Within derived from perturbation theory for the dielectric response (r2SCAN), ScTeCl in Cmcm is found to have a greatest of the three principal refractive indices of 3.06 and a largest principal Born effective charge of Sc of 5.16 e.
Within derived from perturbation theory for the dielectric response (r2SCAN), ScVO4 in P2/c is found to have a greatest of the three principal refractive indices of 2.55 and a largest principal Born effective charge of Sc of 5.40 e.
Within derived from perturbation theory for the dielectric response (r2SCAN), LuNiAs in F-43m is found to have a greatest of the three principal refractive indices of 4.05 and an average Born effective charge of Ni of -1.93 e.
BiSnSe2Br in C2/m was studied in derived from perturbation theory for the dielectric response (r2SCAN), where its greatest of the three principal refractive indices equals 3.99 and its average Born effective charge of Bi equals 5.27 e.
Zr2WO6F2 in Cmm2 was studied in derived from perturbation theory for the dielectric response (r2SCAN), where its greatest of the three principal refractive indices equals 2.26 and its largest principal Born effective charge of Zr equals 7.34 e.
Within derived from perturbation theory for the dielectric response (r2SCAN), ZrV2O6F2 in C2/m is found to have a greatest of the three principal refractive indices of 2.07 and a largest principal Born effective charge of Zr of 8.29 e.
Within derived from perturbation theory for the dielectric response (r2SCAN), LiBiSe2 in Fdd2 is found to have a greatest of the three principal refractive indices of 4.91 and an average Born effective charge of Bi of 7.44 e.
2H-SnS2 in P-3m1 was studied in derived from perturbation theory for the dielectric response (r2SCAN), where its greatest of the three principal refractive indices equals 2.74 and its average Born effective charge of Sn equals 3.86 e.
PbSb2Te4 in R-3m was studied in derived from perturbation theory for the dielectric response (r2SCAN), where its greatest of the three principal refractive indices equals 5.92 and its average Born effective charge of Sb equals 7.02 e.
CsHfIO6 in P4_122 was studied in derived from perturbation theory for the dielectric response (r2SCAN), where its greatest of the three principal refractive indices equals 1.94 and its largest principal Born effective charge of Hf equals 7.09 e.
AgNbCl6 in R-3 was studied in derived from perturbation theory for the dielectric response (r2SCAN), where its greatest of the three principal refractive indices equals 2.38 and its largest principal Born effective charge of Nb equals 7.07 e.
Within derived from perturbation theory for the dielectric response (r2SCAN), In2S3 in I41/amd is found to have a greatest of the three principal refractive indices of 2.52 and an average Born effective charge of In of 3.35 e.
Within derived from perturbation theory for the dielectric response (r2SCAN), ordered BaZr0.5Ti0.5S3 in P2_1/c is found to have a greatest of the three principal refractive indices of 3.38 and a largest principal Born effective charge of Zr of 8.71 e.
LiPbInSe3 in Cmcm was studied in derived from perturbation theory for the dielectric response (r2SCAN), where its greatest of the three principal refractive indices equals 3.39 and its average Born effective charge of In equals 4.27 e.
Within derived from perturbation theory for the dielectric response (r2SCAN), ScCl3 in R-3 is found to have a greatest of the three principal refractive indices of 1.86 and a largest principal Born effective charge of Sc of 3.91 e.
Within derived from perturbation theory for the dielectric response (r2SCAN), ordered ZrSe1.5S1.5 in Pm is found to have a greatest of the three principal refractive indices of 3.11 and a largest principal Born effective charge of Zr of 5.79 e.
NaTl2TaTe4 in I-42m was studied in derived from perturbation theory for the dielectric response (r2SCAN), where its greatest of the three principal refractive indices equals 3.06 and its average Born effective charge of Tl equals 2.32 e.
TaO2F in P4/mmm was studied in derived from perturbation theory for the dielectric response (r2SCAN), where its greatest of the three principal refractive indices equals 2.22 and its largest principal Born effective charge of Ta equals 9.95 e.
Within derived from perturbation theory for the dielectric response (r2SCAN), Bi2CdTe4 in R-3m is found to have a greatest of the three principal refractive indices of 4.66 and an average Born effective charge of Bi of 5.11 e.
Within derived from perturbation theory for the dielectric response (r2SCAN), KScSe2 in R-3m is found to have a greatest of the three principal refractive indices of 2.55 and a largest principal Born effective charge of Sc of 4.40 e.
Within derived from perturbation theory for the dielectric response (r2SCAN), IrNbO2Cl4 in C2/m is found to have a greatest of the three principal refractive indices of 2.52 and a largest principal Born effective charge of Nb of 9.10 e.
Within derived from perturbation theory for the dielectric response (r2SCAN), Tl2Pd3Se4 in Fmmm is found to have a greatest of the three principal refractive indices of 4.10 and an average Born effective charge of Pd of 0.43 e.
Ba2HfSe4 in I4/mmm was studied in derived from perturbation theory for the dielectric response (r2SCAN), where its greatest of the three principal refractive indices equals 2.74 and its largest principal Born effective charge of Hf equals 7.97 e.